{"compound": "V3Cr2Rh", "space_group": "P4/mmm", "method": "DFT-r2SCAN", "elastic stiffness constant C44 [GPa]": 53.3, "elastic stiffness constant C66 [GPa]": 49.9}
{"compound": "V8Rh", "space_group": "I4/mmm", "method": "DFT-r2SCAN", "elastic stiffness constant C11 [GPa]": 312, "elastic stiffness constant C12 [GPa]": 130, "elastic stiffness constant C13 [GPa]": 163, "elastic stiffness constant C33 [GPa]": 312, "elastic stiffness constant C44 [GPa]": 48.2, "elastic stiffness constant C66 [GPa]": 26.2}
{"compound": "ScCo4Zn", "space_group": "F-43m", "method": "DFT-r2SCAN", "elastic stiffness constant C44 [GPa]": 39.0}
{"compound": "CrAsP", "space_group": "C2/m", "method": "DFT-r2SCAN", "elastic stiffness constant C15 [GPa]": 3.7, "elastic stiffness constant C25 [GPa]": 27.7}
{"compound": "ZnV2Se4", "space_group": "I4_1/amd", "method": "DFT-r2SCAN", "elastic stiffness constant C12 [GPa]": 47.7}
{"compound": "Y2NiCu2", "space_group": "C2/m", "method": "DFT-r2SCAN", "elastic stiffness constant C46 [GPa]": -0.1}
{"compound": "YScFe4", "space_group": "F-43m", "method": "DFT-r2SCAN", "elastic stiffness constant C11 [GPa]": 105}
{"compound": "IrMoSe4", "space_group": "P1", "method": "r2SCAN+rVV10", "elastic stiffness constant C44 [GPa]": 21.6, "elastic stiffness constant C55 [GPa]": 56.7, "elastic stiffness constant C66 [GPa]": 9.7, "elastic stiffness constant C14 [GPa]": 8.6, "elastic stiffness constant C15 [GPa]": -0.3, "elastic stiffness constant C16 [GPa]": 0.4}